formula	space group	system	method	calculated smallest direct gap [eV]
(0 0 1) AsCo₂S₂Sb surface	P2₁	17.2 Å slab	PW91	0.417